DFT results

When ordered K0.5Rb0.5ClF (#63) is calculated with PBEsol, the E_f is -1.87 eV/atom.
We ran PBEsol on Ag3TaS3Se (#160) and found that its C13 is 21.84 GPa, its C33 is 37.55 GPa, its C44 is 19.12 GPa, its Voigt-Reuss-Hill Poisson ratio ν_VRH is 0.293, its polycrystalline P-wave velocity is 2.968 km/s and its vt (polycrystal) is 1.607 km/s.
We ran PBEsol on CaCuAl (#139) and found that its DOS near EF (about ±0.2 eV) is 0.363 states/eV per atom, its VRH shear modulus G is 33.96 GPa, its E_Hill is 83.79 GPa, its unscreened plasma energy averaged over polarisation directions is 4.176 eV, its Drude plasma frequency for light polarized in the basal plane is 4.969 eV and its free-carrier plasma energy in the c direction is 1.715 eV.
We ran PBEsol on CuInGeTe3Se (#1) (remark: without LO-TO splitting) and found that its ω_max(Γ) is 233 cm^-1.